Calculated properties

With Boltzmann equation in r²SCAN, we obtain for Ge3N4 [P-43m, No. 215] (temperature: 300) a mean lattice thermal conductivity at 300 K by the Boltzmann equation in r2SCAN of 103.34 W/(m K), a lattice thermal conductivity in r2SCAN at 300 K in the worst direction of 103.3 W/(m K), a ratio of the best direction's lattice thermal conductivity to the worst's at 300 K by the Boltzmann equation in r2SCAN of 1.00, a mean width of the phonons, as a share of their frequency, at 300 K by the Boltzmann equation in r2SCAN of 0.31 % and a share of the lattice thermal conductivity that is tunnelling between modes at 300 K by the Boltzmann equation in r2SCAN of 0.91 %.

With Boltzmann equation in r²SCAN, we obtain for RhBO3 [R-3c, No. 167] (temperature: 300) a mean lattice thermal conductivity at 300 K by the Boltzmann equation in r2SCAN of 63.16 W/(m K), a lattice thermal conductivity in r2SCAN at 300 K in the worst direction of 58.2 W/(m K), a ratio of the best direction's lattice thermal conductivity to the worst's at 300 K by the Boltzmann equation in r2SCAN of 1.13, a mean width of the phonons, as a share of their frequency, at 300 K by the Boltzmann equation in r2SCAN of 0.56 % and a share of the lattice thermal conductivity that is tunnelling between modes at 300 K by the Boltzmann equation in r2SCAN of 0.53 %.

With Boltzmann equation in r²SCAN+rVV10, we obtain for MgCdSe4 [R-3] (temperature: 300) a mean lattice thermal conductivity at 300 K by the Boltzmann equation in r2SCAN of 1.60 W/(m K), a lattice thermal conductivity in its worst direction at 300 K by the Boltzmann equation in r2SCAN of 1.58 W/(m K), a ratio of the best direction's lattice thermal conductivity to the worst's at 300 K by the Boltzmann equation in r2SCAN of 1.04, a mean width of the phonons, as a share of their frequency, at 300 K by the Boltzmann equation in r2SCAN of 2.37 % and a share of the lattice thermal conductivity that is tunnelling between modes at 300 K by the Boltzmann equation in r2SCAN of 14.84 %.

Calculations on AlSi2C2N [P3m1] (temperature: 300, grain: 20) with Boltzmann equation in r²SCAN yield a mean lattice thermal conductivity at 300 K by the Boltzmann equation in r2SCAN of 237.60 W/(m K), a lattice thermal conductivity in its worst direction at 300 K by the Boltzmann equation in r2SCAN of 174.81 W/(m K), a ratio of the best direction's lattice thermal conductivity to the worst's at 300 K by the Boltzmann equation in r2SCAN of 1.54, a mean width of the phonons, as a share of their frequency, at 300 K by the Boltzmann equation in r2SCAN of 0.16 %, a share of the lattice thermal conductivity that is tunnelling between modes at 300 K by the Boltzmann equation in r2SCAN of 0.31 % and a mean lattice thermal conductivity in r2SCAN at 300 K in grains of 20 nm of 29.25 W/(m K).

Calculations on AlGeSe [R-3m] (temperature: 300) with Boltzmann equation in r²SCAN+D4 yield a mean lattice thermal conductivity at 300 K by the Boltzmann equation in r2SCAN of 21.31 W/(m K), a lattice thermal conductivity in r2SCAN with dispersion forces at 300 K in the worst direction of 1.85 W/(m K), a ratio of the best direction's lattice thermal conductivity to the worst's at 300 K by the Boltzmann equation in r2SCAN of 16.73, a mean width of the phonons, as a share of their frequency, in r2SCAN with dispersion forces at 300 K of 0.6 % and a share of the lattice thermal conductivity that is tunnelling between modes at 300 K by the Boltzmann equation in r2SCAN of 0.00 %.

Calculations on YSi3O [P-3m1, No. 164] (temperature: 300) with Boltzmann equation in r²SCAN+rVV10 yield a mean lattice thermal conductivity at 300 K by the Boltzmann equation in r2SCAN of 21.89 W/(m K), a lattice thermal conductivity in r2SCAN with dispersion forces at 300 K in the worst direction of 10.93 W/(m K), a ratio of the lattice thermal conductivity in r2SCAN with dispersion forces at 300 K in the best direction to that in the worst of 2.5, a mean width of the phonons, as a share of their frequency, in r2SCAN with dispersion forces at 300 K of 0.7 % and a share of the lattice thermal conductivity that is tunnelling between modes at 300 K by the Boltzmann equation in r2SCAN of 0.87 %.

With Boltzmann equation in r²SCAN, we obtain for BeHfO3 [R-3c, No. 167] (temperature: 300) a mean lattice thermal conductivity at 300 K by the Boltzmann equation in r2SCAN of 18.68 W/(m K), a lattice thermal conductivity in its worst direction at 300 K by the Boltzmann equation in r2SCAN of 18.47 W/(m K), a ratio of the best direction's lattice thermal conductivity to the worst's at 300 K by the Boltzmann equation in r2SCAN of 1.03, a mean width of the phonons, as a share of their frequency, at 300 K by the Boltzmann equation in r2SCAN of 1.16 % and a share of the lattice thermal conductivity that is tunnelling between modes at 300 K by the Boltzmann equation in r2SCAN of 1.53 %.

In the lab, HfO2 (monoclinic, P21/c) shows a thermal conductivity of 1.14 W/(m K). With Boltzmann equation in r²SCAN, we obtain for HfO2 [Pbca, No. 61] (temperature: 300) a mean lattice thermal conductivity at 300 K by the Boltzmann equation in r2SCAN of 10.79 W/(m K), a lattice thermal conductivity in r2SCAN at 300 K in the worst direction of 9.90 W/(m K), a ratio of the best direction's lattice thermal conductivity to the worst's at 300 K by the Boltzmann equation in r2SCAN of 1.18, a mean width of the phonons, as a share of their frequency, at 300 K by the Boltzmann equation in r2SCAN of 1.49 % and a share of the lattice thermal conductivity that is tunnelling between modes at 300 K by the Boltzmann equation in r2SCAN of 4.55 %.

With Boltzmann equation in r²SCAN+rVV10, we obtain for Sr2BiI [Fd-3m, No. 227] (temperature: 300) a mean lattice thermal conductivity at 300 K by the Boltzmann equation in r2SCAN of 0.91 W/(m K), a lattice thermal conductivity in its worst direction at 300 K by the Boltzmann equation in r2SCAN of 0.91 W/(m K), a ratio of the best direction's lattice thermal conductivity to the worst's at 300 K by the Boltzmann equation in r2SCAN of 1.00, a mean width of the phonons, as a share of their frequency, at 300 K by the Boltzmann equation in r2SCAN of 3.51 % and a share of the lattice thermal conductivity that is tunnelling between modes at 300 K by the Boltzmann equation in r2SCAN of 11.30 %.

Calculations on B3 MgTe (temperature: 300) with Boltzmann equation in r²SCAN+rVV10 yield a mean lattice thermal conductivity at 300 K by the Boltzmann equation in r2SCAN of 15.29 W/(m K), a lattice thermal conductivity in r2SCAN with dispersion forces at 300 K in the worst direction of 15.3 W/(m K), a ratio of the best direction's lattice thermal conductivity to the worst's at 300 K by the Boltzmann equation in r2SCAN of 1.00, a mean width of the phonons, as a share of their frequency, at 300 K by the Boltzmann equation in r2SCAN of 0.83 % and a share of the lattice thermal conductivity that is tunnelling between modes at 300 K by the Boltzmann equation in r2SCAN of 0.72 %.

With Boltzmann equation in r²SCAN, we obtain for MgAl2SiN4 [Pmn21] (temperature: 300) a mean lattice thermal conductivity at 300 K by the Boltzmann equation in r2SCAN of 103.77 W/(m K), a lattice thermal conductivity in r2SCAN at 300 K in the worst direction of 101 W/(m K), a ratio of the best direction's lattice thermal conductivity to the worst's at 300 K by the Boltzmann equation in r2SCAN of 1.07, a mean width of the phonons, as a share of their frequency, at 300 K by the Boltzmann equation in r2SCAN of 0.30 % and a share of the lattice thermal conductivity that is tunnelling between modes at 300 K by the Boltzmann equation in r2SCAN of 0.00 %.

With Boltzmann equation in r²SCAN+rVV10, we obtain for Ga2Te5 [I4/m, No. 87] (temperature: 300) a mean lattice thermal conductivity at 300 K by the Boltzmann equation in r2SCAN of 3.12 W/(m K), a lattice thermal conductivity in its worst direction at 300 K by the Boltzmann equation in r2SCAN of 2.55 W/(m K), a ratio of the best direction's lattice thermal conductivity to the worst's at 300 K by the Boltzmann equation in r2SCAN of 1.66, a mean width of the phonons, as a share of their frequency, at 300 K by the Boltzmann equation in r2SCAN of 1.16 % and a share of the lattice thermal conductivity that is tunnelling between modes at 300 K by the Boltzmann equation in r2SCAN of 1.54 %.